According to HSE06 on r2SCAN+rVV10 geometries, a free-standing (001) slab of polar orthorhombic (Pca21) Hf0.5Zr0.5O2 with 3 cation layers (polar axis c, Hf and Zr in alternate planes, 1×2 cell, with 1 × (O²⁻ added on the positive face and O²⁻ taken off on the negative face) per 53 Å² cell) (remark: not checked against measurements; it may have no barrier to the lower form; only metastable; the k-mesh can miss a band edge) has a bulk-referenced electron affinity (positive polarization face) of 3.59 eV and an electron affinity from the bulk CBM at the negative polar surface of 2.76 eV.